formula; case; functional; remark; result
In_Pt defect 2.3 Å below the Pt(111) surface; -; rev-vdW-DF2; -; "height of In relative to the top atomic plane of the clean surface -2.17 Å; Δr(In) relative to the lattice site 0.13 Å; In–Pt nearest-neighbour distance 2.79 Å; Bader effective charge of In 1.07 e; maximum host-atom displacement 0.09 Å"
substitutional In on one Al site 2.3 Å below the Al-terminated θ-CuAl2(001) surface; -; rev-vdW-DF2; -; "height of In relative to the top atomic plane of the clean surface -2.29 Å; Δr(In) relative to the lattice site 0.08 Å; In–Cu nearest-neighbour distance 2.65 Å; In–Al nearest-neighbour distance 2.76 Å; Bader effective charge of In -0.20 e; maximum host-atom displacement 0.15 Å"
Ru/Si-terminated CsCl-type RuSi(110) with one Ru atom replaced by In at a depth of 4.2 Å; -; rev-vdW-DF2; -; "height of In relative to the top atomic plane of the clean surface -4.16 Å; Δr(In) relative to the lattice site 0.08 Å; In–Si nearest-neighbour distance 2.67 Å; In–Ru nearest-neighbour distance 2.83 Å; Bader effective charge of In 0.46 e; maximum host-atom displacement 0.25 Å"
substitutional In at the Co site 2.1 Å below the Al/Co-terminated CoAl(110) surface; -; rev-vdW-DF2; metastable, as a structure with a displaced host atom lies over 1 eV lower; "height of In relative to the top atomic plane of the clean surface -1.85 Å; Δr(In) relative to the lattice site 0.29 Å; In–Al nearest-neighbour distance 2.61 Å; In–Co nearest-neighbour distance 2.62 Å; Bader effective charge of In -0.53 e; maximum host-atom displacement 0.50 Å"
In in place of one Ru atom in the top plane of the stepped Ru(10-15) surface; -; rev-vdW-DF2; -; "height of In relative to the top atomic plane of the clean surface 0.43 Å; Δr(In) relative to the lattice site 0.44 Å; In–Ru nearest-neighbour distance 2.81 Å; Bader effective charge of In 0.32 e; maximum host-atom displacement 0.09 Å"
substitutional In at the Si site 3.0 Å below the Co/Si-terminated CoSi(100) surface; -; rev-vdW-DF2; -; "height of In relative to the top atomic plane of the clean surface -2.88 Å; Δr(In) relative to the lattice site 0.11 Å; In–Co nearest-neighbour distance 2.45 Å; In–Si nearest-neighbour distance 2.73 Å; Bader effective charge of In 0.44 e; maximum host-atom displacement 0.30 Å"
indium incorporated at one Si lattice site 1.4 Å beneath the NiSi2(111) surface (Si-terminated); -; rev-vdW-DF2; metastable, as the impurity lies lower away from the site; "height of In relative to the top atomic plane of the clean surface -1.43 Å; Δr(In) relative to the lattice site 0.01 Å; In–Ni nearest-neighbour distance 2.48 Å; In–Si nearest-neighbour distance 2.75 Å; Bader effective charge of In 0.44 e; maximum host-atom displacement 0.19 Å"
In in place of one Al atom 2.5 Å below the Al/Sc-terminated Al3Sc(111) surface; -; rev-vdW-DF2; -; "height of In relative to the top atomic plane of the clean surface -2.45 Å; Δr(In) relative to the lattice site 0.06 Å; In–Sc nearest-neighbour distance 2.89 Å; In–Al nearest-neighbour distance 2.90 Å; Bader effective charge of In -0.90 e; maximum host-atom displacement 0.14 Å"
stepped Ir(211) with one Ir atom at a depth of 4.6 Å replaced by In; -; rev-vdW-DF2; -; "height of In relative to the top atomic plane of the clean surface -4.57 Å; Δr(In) relative to the lattice site 0.02 Å; In–Ir nearest-neighbour distance 2.77 Å; Bader effective charge of In 0.88 e; maximum host-atom displacement 0.08 Å"
In_Rh defect 1.8 Å below the Rh(100) surface; -; rev-vdW-DF2; -; "height of In relative to the top atomic plane of the clean surface -1.80 Å; Δr(In) relative to the lattice site 0.03 Å; In–Rh nearest-neighbour distance 2.71 Å; Bader effective charge of In 0.77 e; maximum host-atom displacement 0.10 Å"
In in place of one Pd atom in the top plane of the Pd(100) surface; -; rev-vdW-DF2; -; "height of In relative to the top atomic plane of the clean surface 0.22 Å; Δr(In) relative to the lattice site 0.22 Å; In–Pd nearest-neighbour distance 2.79 Å; Bader effective charge of In 0.65 e; maximum host-atom displacement 0.03 Å"
In in place of one Al atom 2.1 Å below the Al/Ni-terminated NiAl(110) surface; -; rev-vdW-DF2; -; "height of In relative to the top atomic plane of the clean surface -2.08 Å; Δr(In) relative to the lattice site 0.04 Å; In–Ni nearest-neighbour distance 2.54 Å; In–Al nearest-neighbour distance 2.91 Å; Bader effective charge of In 0.20 e; maximum host-atom displacement 0.17 Å"
indium incorporated at one lattice site of the silicon plane that terminates the (112) surface of tetragonal MoSi2; -; rev-vdW-DF2; -; "height of In relative to the top atomic plane of the clean surface 0.58 Å; Δr(In) relative to the lattice site 0.63 Å; In–Mo nearest-neighbour distance 2.79 Å; In–Si nearest-neighbour distance 2.85 Å; Bader effective charge of In 0.32 e; maximum host-atom displacement 0.26 Å"
In in place of one Si atom 1.9 Å below the Si-terminated PtSi(011) surface; axes b < a < c; rev-vdW-DF2; -; "height of In relative to the top atomic plane of the clean surface -1.97 Å; Δr(In) relative to the lattice site 0.13 Å; In–Pt nearest-neighbour distance 2.63 Å; In–Si nearest-neighbour distance 2.88 Å; Bader effective charge of In 0.72 e; maximum host-atom displacement 0.25 Å"
single In-for-Ni substitution (site depth 0.7 Å) in Ni-terminated δ-Ni2Si(100); b < a < c setting, In relaxes off-site; rev-vdW-DF2; -; "height of In relative to the top atomic plane of the clean surface 0.89 Å; Δr(In) relative to the lattice site 1.57 Å; In–Ni nearest-neighbour distance 2.66 Å; In–Si nearest-neighbour distance 2.70 Å; Bader effective charge of In 0.37 e; maximum host-atom displacement 0.23 Å"
In_W defect 1.5 Å below the W(100) surface; -; rev-vdW-DF2; -; "height of In relative to the top atomic plane of the clean surface -0.96 Å; Δr(In) relative to the lattice site 0.52 Å; In–W nearest-neighbour distance 2.95 Å; Bader effective charge of In 0.00 e; maximum host-atom displacement 0.77 Å"